Calculated properties

When a free-standing (001) film of 3 cation layers cut from polar orthorhombic (Pca21) HfO2 (polar axis c, 1×2 cell, with 1 × (O²⁻ added on the positive face and O²⁻ taken off on the negative face) per 52 Å² cell) is calculated with PBEsol on r2SCAN+rVV10 geometries (remark: not checked against measurements), the polymorph energy of the bulk from which the slab was cut, measured from the monoclinic (P21/c) bulk is 60.0 meV per cation.

We ran PBEsol on r2SCAN+rVV10 geometries on a vacuum-separated Hf0.5Zr0.5O2 (101) slab containing 4 cation planes and constructed from the non-centrosymmetric orthorhombic structure (space group Pca2_1) (polar axis c, Hf and Zr in alternate planes, bare) (remark: not checked against measurements) and found that its polymorph energy of the bulk from which the slab was cut, measured from the monoclinic (P21/c) bulk is 55.2 meV per cation and its vacuum level of the positively polarized surface relative to the negatively polarized surface is -0.87 eV.

We ran LDA on r2SCAN+rVV10 geometries on a free-standing (001) film of 8 cation layers cut from polar orthorhombic (Pca21) ZrO2 (polar axis c, bare, faces named by its polarization as cut) (remark: not checked against measurements) and found that its polymorph energy of the bulk from which the slab was cut, measured from the monoclinic (P21/c) bulk is 40.1 meV per cation.